Simulation summary

| Crystal | Space group | Method | Calculated band-gap energy [eV] |
|---|---|---|---|
| SiGe5Sb8 | Cc | LDA | 0.0 |